DFT results

| Compound | Symmetry | Theory | N-site V_zz [×10²¹ V/m²] | Quadrupole asymmetry parameter for nitrogen | Modulus of the nitrogen nuclear quadrupole coupling e²Qq/h [MHz] | Position of the highest-frequency peak in the nitrogen NQR spectrum [MHz] |
|---|---|---|---|---|---|---|
| ZnAlON | Pmc21 | r2SCAN | 1.26 | 0.51 | 0.621 | 0.545 |